the surface step NbF<sub>5</sub>* + SiCl<sub>3</sub>* → NbF<sub>4</sub>* + SiCl<sub>3</sub>F* on the silicon-terminated (10-12) face of NbSi<sub>2</sub> was studied in rev-vdW-DF2 (remark: further bonds break past the saddle), where its d(Nb–F) at the transition state for the bond being cleaved equals 2.06 Å, its F-Si separation at the saddle point for the nascent bond equals 2.06 Å, its ν<sub>imag</sub> of the transition state (magnitude, slab frozen) equals 191 cm^-1, its q<sub>ads</sub>(TS), net Bader charge equals -0.93 e and its ZPE correction to E<sub>a</sub>,fwd equals 0.01 eV.